DFT results

clean TiN (100) facet, reaction MoO2(acac)2 → C10H13MoO6* + H* (by C-H scission, on the surface's metal atoms; MoO2(acac)2 = bis(acetylacetonato)dioxomolybdenum) at a full inhibitor layer of aniline (bound by aniline → C6H6N* + ½ H2; 4.5 per nm²), supercell area 1.78 nm², p_gas = 10 Pa by transition-state theory on rev-vdW-DF2//r2SCAN+rVV10 (remark: not checked against measurements; from a constrained structure, not a true saddle; its electronic state is in doubt; with estimated vibrations) -> Arrhenius activation energy of the reaction from the adsorbed state (250 °C) 3.50 eV, log10 of the rate constant of the reaction from the adsorbed state in s⁻¹ (250 °C) -24.7, log10 of the reaction probability per collision (250 °C) -38.8
clean Cu(111), reaction SiMe2Cl2 → C2H5Cl2Si* + H* (by C-H scission; SiMe2Cl2 = dichlorodimethylsilane), 0.88 nm² supercell by optB88-vdW//r2SCAN+rVV10 (remark: r2SCAN+rVV10 missed its lab check on barriers) -> activation barrier (from the adsorbed state) 1.57 eV, transition-state energy (relative to the separated reactants) 1.05 eV
Ru(0001) + (2×2)-O_hcp at θ = 1/4, reaction HfCp(NMe2)3 → Hf(C5H5)(NMe2)2* + NMe2* (HfCp(NMe2)3 = (cyclopentadienyl)tris(dimethylamido)hafnium), 1.01 nm² supercell by optB88-vdW//r2SCAN+rVV10 (remark: r2SCAN+rVV10 missed its lab check on barriers; crowded by its periodic images; the adsorbed molecule has a nearly broken bond) -> activation barrier (from the adsorbed state) 0.46 eV
amorphous HfO2 surface bearing 6.7 OH groups per nm², reaction [C7H8N]* + HfCl4 → Cl* + [C7H8N]HfCl3 at a full inhibitor layer of p-toluidine (bound by toluidine + OH* → C7H8N* + H2O; 4.2 per nm²), supercell area 1.19 nm², p_gas = 10 Pa by transition-state theory on HSE06-D3(BJ)//r2SCAN+rVV10 (remark: not checked against measurements; an unconfirmed saddle; one patch of a glass that a learned potential made; with estimated vibrations) -> log10 of the net rate per site in s⁻¹, ignoring competing reactions (150 °C) -10.4, log10 of the net rate per site in s⁻¹, ignoring competing reactions (250 °C) -8.7, log10 of the net rate per site in s⁻¹, ignoring competing reactions (350 °C) -7.5
clean W(110), reaction C2F3O* + H2O → C2HF3O + OH* at a full inhibitor layer of CF3COOH (bound by CF3COOH → C2OF3* + O* + ½ H2; 3.4 per nm²), supercell area 1.48 nm², p_gas = 10 Pa by transition-state theory on rev-vdW-DF2//r2SCAN+rVV10 (remark: r2SCAN+rVV10 missed its lab check on layers' densities and losses; the loss may only thin the layer) -> log10 of the net rate per site in s⁻¹, ignoring competing reactions (150 °C) -1.2, log10 of the net rate per site in s⁻¹, ignoring competing reactions (250 °C) -0.2, log10 of the net rate per site in s⁻¹, ignoring competing reactions (350 °C) -0.1, log10 of the net rate per site in s⁻¹, ignoring competing reactions (450 °C) 0.0
α-cristobalite SiO2(101) with 4.9 Cl per nm², tetrakis(ethylmethylamido)hafnium adsorbed, 1.63 nm² cell by optB88-vdW//r2SCAN+rVV10 (remark: not checked against measurements) -> molecular adsorption energy (negative if bound) -0.98 eV